DFT results

| Compound | Symmetry | Method | Mean In-site bond distance (CN = 3) [angstrom] |
|---|---|---|---|
| monoclinic InSb3SeTe5 | Cm, #8 | PBE+D3(BJ) | 2.735 |
| monoclinic InB3N4 | C2/m, #12 | rev-vdW-DF2 | 2.116 |
| monoclinic InB2N3 | C2/m, #12 | rVV10 | 2.126 |
| InB5N4P2 | Cm | PBE+D3(BJ) | 2.048 |